Simulation summary

GGA-PBEsol run on BaCu2Ga5 (Immm), (010) surface, 17.7 Å film finished: density of states within about 0.2 eV of the Fermi energy = 0.324 states/eV per atom
r²SCAN run on MnRhSi (#62), Ni on the Rh site (NiRh), 25% Ni doping finished: density of states within about 0.4 eV of the Fermi energy = 0.366 states/eV per atom, spin polarisation in the vicinity of the Fermi level = -37.04 %, total spin magnetic moment of the cell = 14.65 μ_B, largest on-site spin moment = 3.664 μ_B
optPBE-vdW run on Cu8Se (I4/mmm), (100) surface, 15.6 Å film (remark: doubtful) finished: density of states within about 0.2 eV of the Fermi energy = 0.304 states/eV per atom
r2SCAN+SOC run on Mg4AgIn5 (P4/mmm), (110) surface, 4.5 Å film (remark: doubtful) finished: density of states within about 0.2 eV of the Fermi energy = 0.433 states/eV per atom
GGA-PBEsol run on Ga2YZn (#123), neutral Zn-on-Ga antisite defect (ZnGa), 32-atom simulation cell finished: density of states within about 0.4 eV of the Fermi energy = 0.362 states/eV per atom
PBE0 run on AgCl6InLi2 (#146), Hg on the In site (HgIn), 1 out of 4 finished: calculated widest band gap in the vicinity of the Fermi level = 3.113 eV, calculated highest occupied to lowest unoccupied eigenvalue gap = 0.000 eV, total spin magnetic moment of the cell = 1 μ_B, largest on-site spin moment = 0.126 μ_B
GGA-PBEsol run on C3Ta2Y2 (#2), neutral Y-on-Ta antisite defect (YTa), 35-atom cell, chemical potentials of the pure elements finished: E_f = 1.24 eV
SevenNet-l3i5 (machine-learned potential) run on Cd3S3SeZn (#8), Cu on the Zn site (CuZn), 1 out of 4 finished: substitution energy E_sub = 1.39 eV
GGA-PBEsol run on CoCuSn3 (#186) finished: enthalpy of formation = -0.09 eV per atom
r²SCAN run on InAl7As7Sb (Cm), neutral Al-on-As antisite (site 1 of 7), 48-atom cell (remark: doubtful: the moment doesn't fit the electron count, so bands are partly filled on this k-mesh) finished: calculated widest band gap in the vicinity of the Fermi level = 0.650 eV, calculated highest occupied to lowest unoccupied eigenvalue gap = 0.000 eV
r²SCAN run on Al4Ni2Rh (#12) finished: density of states within about 0.4 eV of the Fermi energy = 0.221 states/eV per atom
r²SCAN run on GaSb2Ti3Zr3 (#189) finished: enthalpy of formation = -0.73 eV per atom
HSE run on N2Pt (#205), Y on the Pt site (YPt), 1 out of 8 finished: calculated widest band gap in the vicinity of the Fermi level = 0.840 eV, calculated highest occupied to lowest unoccupied eigenvalue gap = 0.000 eV
BEEF-vdW run on (10-10) Co5Ni surface (#189), t_film = 14.8 Å (remark: doubtful: it includes the strain energy of another functional's geometry) finished: γ_surf = 2.57 J/m2
r²SCAN run on AgCu5Pd2 (#139), neutral Ag-on-Cu antisite defect (AgCu) (next to 2 Ag, 6 Cu and 4 Pd), 32-atom simulation cell finished: average outward displacement of the defect's nearest neighbors = 0.050 Å, max. displacement of host atoms = 0.072 Å
PBEsol+SOC run on Al4Co3Pt (#146) finished: net magnetic moment μ = 0.10 μB per atom
HSE12 run on (010) AlAsGa2Se3 surface (#8), t_film = 7.7 Å (remark: doubtful: the cells may differ in a second way, such as a distortion that only some of them made, so their differences needn't come from the stated change) finished: calculated bandgap energy = 2.89 eV
GGA-PBEsol run on Co2Al5 (R-3m), (11-20) surface, 5.5 Å film finished: net magnetic moment μ = 0.23 μB per atom
SevenNet-0 (machine-learned potential) run on STa3Te (#63) (remark: doubtful: it includes the strain energy of another functional's geometry) finished: alloy formation enthalpy from the I4/mmm parent compounds Ta3Te2 and Ta3S2 = -16.87 meV/atom
HSE06+D3 run on Br2NbO (#5), atomically thin sheet, thickness of 2 layers finished: energy of cleavage = 0.18 J/m2
SevenNet-l3i5 (machine-learned potential) run on AsMnRb (#129), neutral Rb monovacancy (VRb), 24-atom cell, chemical potentials of the pure elements finished: E_f = 0.82 eV
TASK run on (11-20) Mg2SeTe surface (#160), t_film = 15.3 Å finished: calculated minimum direct band gap = 4.160 eV
r²SCAN run on (11-20) NRhTi2 surface (#166), t_film = 4.4 Å finished: mean nearest-neighbor separation = 2.144 Å, slab thickness between the outermost nuclei = 2.898 Å, minimum interatomic distance = 1.958 Å
HSE run on Cu2GeSe3 (#8), P on the Ge site (PGe), 1 out of 5 finished: density of states within about 0.4 eV of the Fermi energy = 0.148 states/eV per atom
HSE run on Al2Pt5Zn (#65), neutral Zn monovacancy (VZn), 32-atom simulation cell finished: density of states within about 0.4 eV of the Fermi energy = 0.259 states/eV per atom
r2SCAN+SOC run on (10-10) Ca2Ir3V surface (#194), t_film = 4.7 Å finished: calculated bandgap energy = 0.00 eV
PET-OMAD-S (machine-learned potential) run on HfZr2 (Cmcm), (001) surface, 12.7 Å film finished: γ_surf = 1.67 J/m2
r²SCAN run on Cu2Se2SnTe2Zn (#42), Mg on the Cu site (MgCu), 1 out of 8 finished: a-axis lattice constant = 8.445 Å, lattice parameter b = 8.450 Å, length of lattice vector c = 11.86 Å, doped-site bond distance d_avg, averaged over the 4 nearest neighbours = 2.673 Å, atomic volume change ΔΩ/Ω0 = 2.416 %
LDA run on Mg2OS (I-42d) (remark: doubtful: it includes the strain energy of another functional's geometry) finished: enthalpy of formation = -2.14 eV per atom
r2SCAN+D3(BJ) run on ZrSnS4 (C2/m), neutral O interstitial, 36-atom cell, from the pure elements finished: E_f = -0.93 eV
DD-r2SCANH run on GeO4Ti (#8), neutral O monovacancy (VO) (site 5 of 8), 36-atom simulation cell finished: calculated widest band gap in the vicinity of the Fermi level = 3.564 eV, calculated highest occupied to lowest unoccupied eigenvalue gap = 3.564 eV
r²SCAN run on As4CaMg5 (#164) finished: calculated minimum direct band gap = 1.918 eV